Computed values

## TiSi2 (space group Fddd), 0.2 at.% excess Si, with a the shortest axis and c the longest
PBEsol + transition-state theory with r2SCAN vibrations results
remark: the same calculation in r2SCAN missed its lab check on diffusion in compounds; leaves out a mechanism that could be faster; a lower path may exist
Arrhenius activation energy at 300 °C of the net-transport (not tracer) diffusivity of whole formula units (along b): 4.48 eV
log10 of the net-transport (not tracer) diffusivity of whole formula units in cm²/s at 100 °C (along b): -62.1
log10 of the net-transport (not tracer) diffusivity of whole formula units in cm²/s at 300 °C (along b): -41.0
log10 of the net-transport (not tracer) diffusivity of whole formula units in cm²/s at 400 °C (along b): -35.1

## tetragonal Al$_{4}$Ca (space group I4/mmm), 0.2 atomic percent excess aluminum
PBEsol + transition-state theory with r2SCAN vibrations results
remark: the same calculation in r2SCAN missed its lab check on diffusion in compounds; a lower path may exist
Arrhenius activation energy at 300 °C of the net-transport (not tracer) diffusivity of whole formula units (along c): 4.94 eV
log10 of the net-transport (not tracer) diffusivity of whole formula units in cm²/s at 100 °C (along c): -60.1
log10 of the net-transport (not tracer) diffusivity of whole formula units in cm²/s at 300 °C (along c): -36.8
log10 of the net-transport (not tracer) diffusivity of whole formula units in cm²/s at 400 °C (along c): -30.4

## rhombohedral Al$_{5}$Mo (space group R$\bar{3}$c), at stoichiometry
r2SCAN + transition-state theory with r2SCAN vibrations results
remark: this method missed its lab check on diffusion in compounds; a lower path may exist
Arrhenius activation energy at 300 °C of the net-transport (not tracer) diffusivity of whole formula units (along c): 5.48 eV
log10 of the net-transport (not tracer) diffusivity of whole formula units in cm²/s at 100 °C (along c): -71.3
log10 of the net-transport (not tracer) diffusivity of whole formula units in cm²/s at 300 °C (along c): -45.5
log10 of the net-transport (not tracer) diffusivity of whole formula units in cm²/s at 400 °C (along c): -38.4
prefactor of the net-transport (not tracer) diffusivity of whole formula units (along c): 500 cm²/s
activation volume of the net-transport (not tracer) diffusivity of whole formula units (along c): 0.44 atomic volumes

## Cu2Al3 (space group P-3m1), 0.2 at.% excess Al
r2SCAN + transition-state theory with r2SCAN vibrations results
remark: this method missed its lab check on diffusion in compounds; a lower path may exist
Arrhenius activation energy at 300 °C of the net-transport (not tracer) diffusivity of whole formula units (in the basal plane): 1.47 eV
log10 of the net-transport (not tracer) diffusivity of whole formula units in cm²/s at 100 °C (in the basal plane): -20.9
log10 of the net-transport (not tracer) diffusivity of whole formula units in cm²/s at 300 °C (in the basal plane): -14.1
log10 of the net-transport (not tracer) diffusivity of whole formula units in cm²/s at 400 °C (in the basal plane): -12.2
prefactor of the net-transport (not tracer) diffusivity of whole formula units (in the basal plane): 0.07 cm²/s
activation volume of the net-transport (not tracer) diffusivity of whole formula units (in the basal plane): 1.00 atomic volumes

## PdSi (space group Pnma), 0.2 at.% excess Si
r2SCAN + transition-state theory with r2SCAN vibrations results
remark: this method missed its lab check on diffusion in compounds; a lower path may exist
Arrhenius activation energy at 300 °C of the net-transport (not tracer) diffusivity of whole formula units (along a): 2.39 eV
log10 of the net-transport (not tracer) diffusivity of whole formula units in cm²/s at 100 °C (along a): -34.1
log10 of the net-transport (not tracer) diffusivity of whole formula units in cm²/s at 300 °C (along a): -22.5
log10 of the net-transport (not tracer) diffusivity of whole formula units in cm²/s at 400 °C (along a): -19.4
prefactor of the net-transport (not tracer) diffusivity of whole formula units (along a): 0.03 cm²/s
activation volume of the net-transport (not tracer) diffusivity of whole formula units (along a): 0.93 atomic volumes

## orthorhombic YSi (space group Cmcm), 0.2 atomic percent excess yttrium
PBEsol + transition-state theory with r2SCAN vibrations results
remark: the same calculation in r2SCAN missed its lab check on diffusion in compounds; a lower path may exist
Arrhenius activation energy at 300 °C of the net-transport (not tracer) diffusivity of whole formula units (along c): 2.41 eV
log10 of the net-transport (not tracer) diffusivity of whole formula units in cm²/s at 100 °C (along c): -35.4
log10 of the net-transport (not tracer) diffusivity of whole formula units in cm²/s at 300 °C (along c): -24.0
log10 of the net-transport (not tracer) diffusivity of whole formula units in cm²/s at 400 °C (along c): -20.9

## CaSi2 (space group R-3m), stoichiometric crystal
r2SCAN + transition-state theory with r2SCAN vibrations results
remark: this method missed its lab check on diffusion in compounds; a lower path may exist
Arrhenius activation energy at 300 °C of the net-transport (not tracer) diffusivity of whole formula units (along c): 6.20 eV
log10 of the net-transport (not tracer) diffusivity of whole formula units in cm²/s at 100 °C (along c): -80.0
log10 of the net-transport (not tracer) diffusivity of whole formula units in cm²/s at 300 °C (along c): -50.8
log10 of the net-transport (not tracer) diffusivity of whole formula units in cm²/s at 400 °C (along c): -42.7
prefactor of the net-transport (not tracer) diffusivity of whole formula units (along c): 5000 cm²/s
activation volume of the net-transport (not tracer) diffusivity of whole formula units (along c): 0.73 atomic volumes

## cubic NiSi$_{2}$ (space group Fm$\bar{3}$m), 0.2 atomic percent excess silicon
PBEsol + transition-state theory with r2SCAN vibrations results
remark: the same calculation in r2SCAN missed its lab check on diffusion in compounds; which defect holds an off-stoichiometry is unsure; leaves out a mechanism that could be faster
Arrhenius activation energy at 300 °C of the net-transport (not tracer) diffusivity of whole formula units: 2.33 eV
log10 of the net-transport (not tracer) diffusivity of whole formula units in cm²/s at 100 °C: -32.7
log10 of the net-transport (not tracer) diffusivity of whole formula units in cm²/s at 300 °C: -21.5
log10 of the net-transport (not tracer) diffusivity of whole formula units in cm²/s at 400 °C: -18.5

## tetragonal Re$_{2}$Al (space group I4/mmm), 0.2 atomic percent excess aluminum
r2SCAN + transition-state theory with an assumed prefactor results
remark: this method missed its lab check on diffusion in compounds; the path's top is no true saddle, so the barrier is a little low; a lower path may exist
Arrhenius activation energy at 300 °C of the net-transport (not tracer) diffusivity of whole formula units (in the basal plane): 4.38 eV
log10 of the net-transport (not tracer) diffusivity of whole formula units in cm²/s at 100 °C (in the basal plane): -61.2
log10 of the net-transport (not tracer) diffusivity of whole formula units in cm²/s at 300 °C (in the basal plane): -40.6
log10 of the net-transport (not tracer) diffusivity of whole formula units in cm²/s at 400 °C (in the basal plane): -34.9
prefactor of the net-transport (not tracer) diffusivity of whole formula units (in the basal plane): 0.009 cm²/s
activation volume of the net-transport (not tracer) diffusivity of whole formula units (in the basal plane): 1.00 atomic volumes

## IrSi (space group Pnma), 0.2 at.% excess Si
RPBE + transition-state theory with r2SCAN vibrations results
remark: the same calculation in r2SCAN missed its lab check on diffusion in compounds; the perfect crystal would probably distort at 0 K; a lower path may exist; the crystal distorts easily, so it may depend on the cell; may not be converged with the cell's size
Arrhenius activation energy at 300 °C of the net-transport (not tracer) diffusivity of whole formula units (along b): 2.25 eV
log10 of the net-transport (not tracer) diffusivity of whole formula units in cm²/s at 100 °C (along b): -37.0
log10 of the net-transport (not tracer) diffusivity of whole formula units in cm²/s at 300 °C (along b): -26.3
log10 of the net-transport (not tracer) diffusivity of whole formula units in cm²/s at 400 °C (along b): -23.4

## tetragonal Al$_{3}$Zr (space group I4/mmm), D0_23 structure, 0.2 at.% excess Al
RPBE + transition-state theory with r2SCAN vibrations results
remark: the same calculation in r2SCAN missed its lab check on diffusion in compounds; a lower path may exist
Arrhenius activation energy at 300 °C of the net-transport (not tracer) diffusivity of whole formula units (along c): 4.49 eV
log10 of the net-transport (not tracer) diffusivity of whole formula units in cm²/s at 100 °C (along c): -60.3
log10 of the net-transport (not tracer) diffusivity of whole formula units in cm²/s at 300 °C (along c): -39.1
log10 of the net-transport (not tracer) diffusivity of whole formula units in cm²/s at 400 °C (along c): -33.3

## cubic Al$_{3}$Lu (space group Pm$\bar{3}$m), 0.2 atomic percent excess aluminum
PBEsol + transition-state theory with r2SCAN vibrations results
remark: the same calculation in r2SCAN missed its lab check on diffusion in compounds; a lower path may exist
Arrhenius activation energy at 300 °C of the net-transport (not tracer) diffusivity of whole formula units: 3.50 eV
log10 of the net-transport (not tracer) diffusivity of whole formula units in cm²/s at 100 °C: -48.2
log10 of the net-transport (not tracer) diffusivity of whole formula units in cm²/s at 300 °C: -31.8
log10 of the net-transport (not tracer) diffusivity of whole formula units in cm²/s at 400 °C: -27.2